[r2SCAN] Ni3Zn2Sn2 (space group No. 160): ε_2^inter(0.5 eV) = 59, ε_2^inter(0.75 eV) = 27, ε_2^inter(1 eV) = 22, ε_2^inter(1.25 eV) = 16, ε_2^inter(1.5 eV) = 11, ε_2^inter(2 eV) = 11
[r2SCAN] Ni4AuGa3 (space group P4/mmm): ε_2^inter(3 eV) = 8.0, ε_2^inter(5 eV) = 11
[r2SCAN] Sc4Ru5In (space group No. 123): ε_2^inter(3 eV) = 12, ε_2^inter(5 eV) = 12
[r2SCAN] MgNbNi2 (space group No. 225): ε_2^inter(0.5 eV) = 64, ε_2^inter(0.75 eV) = 30, ε_2^inter(1 eV) = 22, ε_2^inter(1.25 eV) = 16, ε_2^inter(1.5 eV) = 18, ε_2^inter(2 eV) = 26
[r2SCAN+rVV10] La4AsNSe2 (space group No. 10): ε_2^inter(3 eV) = 4.6, ε_2^inter(5 eV) = 7.1
[r2SCAN+rVV10] La8Bi3SbTe4 (space group R-3m): ε_2^inter(0.5 eV) = 1.8, ε_2^inter(0.75 eV) = 0.62, ε_2^inter(1 eV) = 0.36, ε_2^inter(1.25 eV) = 0.54, ε_2^inter(1.5 eV) = 1.5, ε_2^inter(2 eV) = 6.0
[r2SCAN] V7Si (space group I4/mmm): ε_2^inter(3 eV) = 24, ε_2^inter(5 eV) = 8.4
[r2SCAN] Mg2Ag9In (space group No. 123): ε_2^inter(0.5 eV) = 94, ε_2^inter(0.75 eV) = 25, ε_2^inter(1 eV) = 9.7, ε_2^inter(1.25 eV) = 4.7, ε_2^inter(1.5 eV) = 2.8, ε_2^inter(2 eV) = 3.4
[r2SCAN] La2Zn2In (space group No. 65): ε_2^inter(3 eV) = 8.6, ε_2^inter(5 eV) = 7.4
[r2SCAN] Ti2CrCoRh2Al2 (space group No. 115): ε_2^inter(3 eV) = 23, ε_2^inter(5 eV) = 10
[r2SCAN] Ca3Pd3Sn (space group Cmcm): ε_2^inter(0.5 eV) = 78, ε_2^inter(0.75 eV) = 54, ε_2^inter(1 eV) = 33, ε_2^inter(1.25 eV) = 22, ε_2^inter(1.5 eV) = 17, ε_2^inter(2 eV) = 8.5
[r2SCAN] CaNi2Ga2 (space group No. 139): ε_2^inter(0.5 eV) = 72, ε_2^inter(0.75 eV) = 38, ε_2^inter(1 eV) = 25, ε_2^inter(1.25 eV) = 22, ε_2^inter(1.5 eV) = 18, ε_2^inter(2 eV) = 12